DFT results

According to r2SCAN+rVV10, K3BeH5 [Pnma] has a formation energy of -0.36 eV atom⁻¹.